Simulation summary

Crystal, Space group, System, Functional, Remark, Result
α-Al₂O₃, R3̄c, "rhenium-for-aluminum substitution (ReAl), net spin moment: 1 μB for charge -3, 0 μB for charge -4", HISS, one charge is never the lowest (negative U); an unsure charge correction, mass-weighted lattice relaxation ΔQ between the -3 and -4 charge states 5.34 amu^½ Å; largest shift in atomic position between the relaxed -3 and -4 charge states 0.59 Å
diamond cubic Si, -, "iron-carbon pair (Feᵢ–C_Si), total spin moment of 3 μB in the +1 charge state and 2 μB in the 0 charge state, with a metastable structure in the +1 charge state", HSE06, the pair isn't bound at some charges, mass-weighted lattice relaxation ΔQ between the +1 and 0 charge states 1.17 amu^½ Å; largest shift in atomic position between the relaxed +1 and 0 charge states 0.11 Å
ordered Hf₀.₅Zr₀.₅O₂, Pc, "hydrogen-scandium pair (Hᵢ–Sc_Hf), total spin moment of 1 μB in the +1 charge state and 0 μB in the 0 charge state, with a metastable structure in the +1 charge state", HSE06, -, mass-weighted lattice relaxation ΔQ between the +1 and 0 charge states 2.69 amu^½ Å; largest shift in atomic position between the relaxed +1 and 0 charge states 0.18 Å
ferroelectric orthorhombic HfO₂, -, "nitrogen-for-oxygen substitution (NO), O site, CN = 3 (Hf), d_avg = 2.10 Å, M = 1 μB (q = +2), 0 μB (q = +1), metastable at q = +1", HISS, -, mass-weighted lattice relaxation ΔQ between the +2 and +1 charge states 2.74 amu^½ Å; largest shift in atomic position between the relaxed +2 and +1 charge states 0.20 Å